At the HSE06 on r²SCAN geometries level, an O atom (bonded to 2 In, 1 Ga and 1 Zn; 3.52 Å from the defect) at an O vacancy (charge 0; the missing O was bonded to 3 In and 1 Ga; nearest metals In at 1.5 Å, In at 2.1 Å, In at 2.4 Å, Ga at 2.8 Å and In at 3.7 Å) in InGaZnO4 (amorphous, quench rate = 270 K/ps) (remark: such values missed their lab check; a learned potential made the glass) shows an oxygen-17 quadrupolar coupling C_Q of 5.07 MHz.